First-principles data

[DFT (r2SCAN)] Al6WNb (Cmmm, no. 65), neutral missing Al atom (site 3 of 3), periodic cell with 32 atoms: density of states N(E) averaged over approximately E_F ± 0.4 eV = 0.134 states/eV per atom
[DFT-PBE] Li2Fe2CS (P4mm), As substituting for C, 1 in 4 (remark: doubtful): density of states N(E) averaged over approximately E_F ± 0.4 eV = 0.429 states/eV per atom